When Ga3Ir2Sr2 [C2/m, #12] is calculated with r2SCAN, the V/N is 21.4 Å^3/atom.
We ran r2SCAN on La2In3Al [Fmmm] and found that its V/N is 27.4 Å^3/atom.
When Ti4InTe8 [R-3m, #166] is calculated with r2SCAN+rVV10, the V/N is 29.7 Å^3/atom.
We ran r2SCAN on GaCa3N3 [P2_1/c, #14] and found that its V/N is 14.8 Å^3/atom.
When ZnAg2Y3 [P4/mmm, #123] is calculated with r2SCAN, the V/N is 23.4 Å^3/atom.
When Zn3Au2Mn [Cmmm, #65] is calculated with r2SCAN, the V/N is 15.2 Å^3/atom.
We ran r2SCAN on CoCrTi2 [P4/mmm, #123] and found that its V/N is 13.7 Å^3/atom.
When Au5Ba6Sb [Immm, #71] is calculated with r2SCAN, the V/N is 33.0 Å^3/atom.